DFT results

Task: estimate the DFT (LDA) result for Hf3TiC4 (Cmmm) (+4.5% shear strain between [010] and [100]).
Answer: near-Fermi-level density of states (DOS, window half-width ≈ 0.2 eV) 0.142 states/eV per atom, energy difference ΔE with respect to the unstrained lattice 12.40 meV atom⁻¹ and stress in shear 7.793 GPa

Q: What does DFT-r2SCAN give for hcp Mg?
A: The near-Fermi-level density of states (DOS, window half-width ≈ 0.2 eV) is 0.386 states/eV per atom and the Tm is 1043 K.
In the lab, Mg (P63/mmc) shows a melting point of 923 K (99.8% Mg).

Task: estimate the DFT-PBEsol result for TiTaAgCu2 (I4mm).
Answer: near-Fermi-level density of states (DOS, window half-width ≈ 0.2 eV) 0.965 states/eV per atom

Q: What does DFT-PBEsol give for Zr3Bi (P6_3/mmc)?
A: The near-Fermi-level density of states (DOS, window half-width ≈ 0.2 eV) is 1.193 states/eV per atom.

Task: estimate the DFT (LDA) result for LiWO3 (Pm-3m) (remark: doubtful).
Answer: near-Fermi-level density of states (DOS, window half-width ≈ 0.2 eV) 0.186 states/eV per atom

Task: estimate the vdW-DF-C09 result for AuCuCoSn (P3m1).
Answer: near-Fermi-level density of states (DOS, window half-width ≈ 0.2 eV) 0.658 states/eV per atom and mean carrier speed at the Fermi energy 3.355 10⁵ m/s

Q: What does DFT-PBE give for CoNiSi2 (Pmc2_1) (at 6 GPa)?
A: The near-Fermi-level density of states (DOS, window half-width ≈ 0.2 eV) is 0.331 states/eV per atom.

Q: What does DFT-PBEsol give for SrAl4 (I4/mmm) (cell parameters taken from SrGa4)?
A: The near-Fermi-level density of states (DOS, window half-width ≈ 0.2 eV) is 0.260 states/eV per atom, the Drude plasma energy ħω_p averaged over directions is 4.291 eV, the intraband plasma energy for polarisation parallel to the basal plane is 4.934 eV, the intraband plasma energy for polarisation parallel to the c axis is 2.563 eV, the direction-averaged resistivity scaling figure of merit (ρ0λ) is 21.33 10⁻¹⁶ Ω m² and the ρλ perpendicular to the c-axis is 16.70 10⁻¹⁶ Ω m².

Q: What does SCAN give for Hg2AgF3 (P-3m1)?
A: The near-Fermi-level density of states (DOS, window half-width ≈ 0.2 eV) is 0.244 states/eV per atom.

Q: What does LDA+SOC give for Pt3SSe5 (P3m1) ((0001) in-plane biaxial strain of -1.5%)?
A: The near-Fermi-level density of states (DOS, window half-width ≈ 0.2 eV) is 0.234 states/eV per atom.

Task: estimate the DFT-PBE result for hexagonal close-packed Al ((0001) in-plane biaxial strain of -1.6%).
Answer: near-Fermi-level density of states (DOS, window half-width ≈ 0.2 eV) 0.420 states/eV per atom and average in-plane normal stress (+ tensile, − compressive) -2.812 GPa

Task: estimate the PBE+D3(BJ) result for AlB3Sb2P2 (Pmm2).
Answer: near-Fermi-level density of states (DOS, window half-width ≈ 0.2 eV) 0.194 states/eV per atom

Q: What does DFT (LDA) give for CsPb4As3 (P4/mmm)?
A: The near-Fermi-level density of states (DOS, window half-width ≈ 0.2 eV) is 0.290 states/eV per atom.

Task: estimate the DFT-PBEsol result for Mn2HgSi (P4/mmm).
Answer: near-Fermi-level density of states (DOS, window half-width ≈ 0.2 eV) 0.696 states/eV per atom, mean carrier speed at the Fermi energy 3.196 10⁵ m/s, spin polarisation in the vicinity of the Fermi level -45.48 % and maximum site-projected spin moment 2.393 μB

Q: What does DFT-PBE give for ErCoAuB2 (I-4m2) (cell parameters taken from ErCoCuB2)?
A: The near-Fermi-level density of states (DOS, window half-width ≈ 0.2 eV) is 3.068 states/eV per atom, the spin polarisation in the vicinity of the Fermi level is -82.63 % and the maximum site-projected spin moment is 2.593 μB.

Q: What does TPSS give for Pt3Ni3GeSi2 (P-6)?
A: The near-Fermi-level density of states (DOS, window half-width ≈ 0.2 eV) is 0.254 states/eV per atom.

Task: estimate the MS2 result for Zr2GaBiTe2 (P-4m2) (remark: doubtful).
Answer: near-Fermi-level density of states (DOS, window half-width ≈ 0.2 eV) 0.193 states/eV per atom

Task: estimate the WC result for RuCoSi4 (R-3m).
Answer: near-Fermi-level density of states (DOS, window half-width ≈ 0.2 eV) 0.355 states/eV per atom

Task: estimate the DFT-PBEsol result for RhNi2Fe3 (P3m1).
Answer: near-Fermi-level density of states (DOS, window half-width ≈ 0.2 eV) 0.914 states/eV per atom, spin polarisation in the vicinity of the Fermi level -45.46 % and maximum site-projected spin moment 2.801 μB

Q: What does PW91 give for NbMoN2 (P-6m2)?
A: The near-Fermi-level density of states (DOS, window half-width ≈ 0.2 eV) is 0.456 states/eV per atom and the mean carrier speed at the Fermi energy is 4.783 10⁵ m/s.

Q: What does DFT-PBEsol give for CuScO2 (P4/mmm)?
A: The near-Fermi-level density of states (DOS, window half-width ≈ 0.2 eV) is 0.287 states/eV per atom and the mean carrier speed at the Fermi energy is 5.313 10⁵ m/s.

Q: What does DFT-PBE give for ordered NiGe0.5Si0.5 (Pmm2) (uniaxial strain ∥ [100]: -1%)?
A: The near-Fermi-level density of states (DOS, window half-width ≈ 0.2 eV) is 0.321 states/eV per atom, the mean carrier speed at the Fermi energy is 5.772 10⁵ m/s, the energy difference ΔE with respect to the unstrained lattice is 0.099 meV atom⁻¹ and the uniaxial normal stress (compression negative) is -0.089 GPa.

Q: What does DFT-PBE give for PtCu (R-3m) (on the lattice of PtAg) (remark: doubtful)?
A: The near-Fermi-level density of states (DOS, window half-width ≈ 0.2 eV) is 0.471 states/eV per atom.

Task: estimate the DFT-r2SCAN result for ordered Sn0.125Si0.375Ge0.5 (P3m1) (+1.5% shear deformation between [0001] and [1-100]).
Answer: near-Fermi-level density of states (DOS, window half-width ≈ 0.2 eV) 0.062 states/eV per atom, energy difference ΔE with respect to the unstrained lattice 0.715 meV atom⁻¹ and stress in shear 0.661 GPa

Task: estimate the optB88-vdW result for ZnB4Pb (Pmmm) (remark: doubtful: it relaxed to a cell whose proportions differ from the given one's by over 8%).
Answer: near-Fermi-level density of states (DOS, window half-width ≈ 0.2 eV) 0.315 states/eV per atom

Q: What does DFT-PBE give for BaHfZn2 (P4/mmm) (uniaxial strain ∥ [110]: +2%)?
A: The near-Fermi-level density of states (DOS, window half-width ≈ 0.2 eV) is 0.648 states/eV per atom and the uniaxial normal stress (compression negative) is 1.831 GPa.

Task: estimate the DFT-PBE result for AuNi4In3 (P-6m2).
Answer: near-Fermi-level density of states (DOS, window half-width ≈ 0.2 eV) 0.977 states/eV per atom, spin polarisation in the vicinity of the Fermi level -52.92 % and maximum site-projected spin moment 0.629 μB

Task: estimate the DFT (LDA) result for BaFe2S4 (I4/m) (-0.5% uniaxial strain along [001]) (remark: doubtful: the average over energy may be far from the value at the Fermi level itself, and can even change the other way).
Answer: near-Fermi-level density of states (DOS, window half-width ≈ 0.2 eV) 0.607 states/eV per atom

Q: What does DFT-PBEsol give for Bi2Sb2P3Br3 (Cm) (cell parameters taken from Bi2Sb2P3I3)?
A: The near-Fermi-level density of states (DOS, window half-width ≈ 0.2 eV) is 0.306 states/eV per atom.

Q: What does vdW-DF-C09 give for PdAuSn8 (C222)?
A: The near-Fermi-level density of states (DOS, window half-width ≈ 0.2 eV) is 0.402 states/eV per atom.

Q: What does DFT-r2SCAN give for La2CuHfS6 (Fm-3m)?
A: The near-Fermi-level density of states (DOS, window half-width ≈ 0.2 eV) is 0.296 states/eV per atom.

Q: What does DFT-PBEsol give for PdPtSbAs (P3m1)?
A: The near-Fermi-level density of states (DOS, window half-width ≈ 0.2 eV) is 0.556 states/eV per atom and the mean carrier speed at the Fermi energy is 6.094 10⁵ m/s.